compound	method	remark	result
film of monoclinic ZrTe3(001) on cubic Au(110)	r2SCAN+rVV10	-	ideal work of separation (W_sep) 1.21 J m-2; shortest interfacial contact distance 2.71 angstrom; work function of the film minus that of the substrate -0.0579 eV
film of tetragonal SrWO4(101) on InSe(0001) (P63/mmc)	r2SCAN+rVV10	-	ideal work of separation (W_sep) 0.296 J m-2; shortest interfacial contact distance 3.07 angstrom; interfacial dipole energy -0.287 eV
P4/nmm ZrS(001) on R-3m SrCN2(01-12), fit 2	r2SCAN+rVV10	this method failed a lab check: work of separation	ideal work of separation (W_sep) 0.556 J m-2
film of monoclinic SrBi2O4(100) on tetragonal MgF2(110)	r2SCAN+rVV10	-	ideal work of separation (W_sep) 0.407 J m-2; shortest interfacial contact distance 2.08 angstrom; interfacial dipole energy -1.75 eV